crystal	space group	functional	calculated Eg [eV]
TlCdCo2Br8	P-1	HSE06	0.46
PdMnSr2O6	R-3m	HSE06	2.01
Mn2NaRb3Cl8	P-3m1	r2SCAN+U+rVV10	4.57
SnMn2TlO6	P1	HSE06	1.09
NaPdSnO4	Imma	HSE06	2.05
BiInS	C2/m	HSE06	0.96
FeN2H4PO4	Pccn	HSE06	3.41
Ba2Pd6AuGe	C2/m	r²SCAN	0.00
CmHSe	P-6m2	HSE06	2.21
AuSc2Ge	P2_1/m	r²SCAN	0.00
AuInTe2	I-42m	HSE06	1.82
GaPd12Sb3	P4/mmm	r²SCAN	0.00
MnCaOSe	Pca2_1	r²SCAN	2.17
Fr2LiLaI6	Fm-3m	HSE06	4.07
In2Fe3La12	I4/mmm	r²SCAN	0.00
CuInHfTe2S	Cmcm	HSE06	0.63